Computed values

| crystal | space group | case | theory | remark | result |
|---|---|---|---|---|---|
| Y2NaTe3 | Immm, #71 | - | r2SCAN meta-GGA | - | K0 47 GPa |
| Mg2SnGeP4 | I-4 | - | r²SCAN+rVV10 | - | modulus of elasticity in shear 32 GPa; elastic modulus 82 GPa |
| NaAsTeO6 | P-31c, #163 | (0001) face | r2SCAN meta-GGA | may be polar | surface energy per unit area 1.04 J m-2 |
| RbYSe2O8 | P-3m1, #164 | - | HSE06 hybrid DFT | - | computed electronic band gap 6.10 eV |